r2SCAN+rVV10 predicts that the reaction Cl* + H* → HCl (ligand's removal by adsorbed hydrogen; following HCl → Cl* + H*) on clean Pt(111) (1.07 nm² cell) (remark: its electronic state is in doubt) has a transition-state Bader charge of the reacting Cl atom of -0.28 e and a transition-state Bader charge of the reacting H atom of 0.32 e.